Calculated properties

β-Ga2O3, molybdenum atom occupying a gallium lattice site, charge +2, spin 1/2, on the Ga site with 6 O at a mean 2.00 Å, about Cs symmetry, nucleus: Mo with 6 O at 1.90 to 2.09 Å, part of the defect and with the most spin; DD-PBE0 on HSE06 geometries (remark: not checked against measurements); quadrupole coupling eQVzz/h of ⁹⁵Mo -4.18 MHz